First-principles data

Within DFT-r2SCAN, Rh$_3$Nb$_{13}$ (Amm2, orthorhombic) is found to have a volume of 17.2 Å³ per atom.